{"compound": "NbO4Tl3", "space_group": "I-42m, no. 121", "method": "HSE", "atomic volume [Å³/atom]": 23.1}
{"compound": "Co4ZnIn3", "space_group": "P4/mmm", "method": "LDA", "atomic volume [Å³/atom]": 13.4}
{"compound": "NPuTe", "space_group": "P4/nmm, no. 129", "system": "biaxially strained by +3% in the (001) plane", "method": "GGA-PBEsol", "electronic DOS in a window of about ±0.2 eV centered on the Fermi energy [states/eV per atom]": 1.665, "DOS spin polarization near E_F [%]": 69.20, "maximum atom-resolved spin moment [μ_B]": 3.979, "strain energy per atom [meV per atom]": 19.07, "average in-plane stress (tensile positive) [GPa]": 5.514}
{"compound": "Ti3Co4Al", "space_group": "P4/mmm", "method": "SCAN", "remark": "doubtful", "electronic DOS in a window of about ±0.2 eV centered on the Fermi energy [states/eV per atom]": 0.350, "DOS spin polarization near E_F [%]": 85.91, "maximum atom-resolved spin moment [μ_B]": 1.205}
{"compound": "C12H16Cl2CuN4O2", "space_group": "P-1, no. 2", "method": "HSE06+D3(BJ)", "theoretical bandgap energy [eV]": 3.15}
{"compound": "MgScAlTe4", "space_group": "I-4", "system": "+0.5% uniaxial strain along [110]", "method": "r²SCAN", "theoretical direct band gap [eV]": 1.988}
{"compound": "NbSc6Zr", "space_group": "Pmm2, no. 25", "method": "r²SCAN", "ρ_calc [g/cm³]": 4.058, "average nearest-neighbour interatomic distance [Å]": 3.124, "lattice parameter along the a axis [Å]": 5.078, "cell length b [Å]": 6.478, "c-axis length [Å]": 5.645, "average nearest-neighbor distance at the 12-coordinate Nb site [Å]": 3.177}
{"compound": "MgO6SiY2", "space_group": "R-3, no. 148", "method": "r2SCAN+rVV10", "atomic volume [Å³/atom]": 10.2}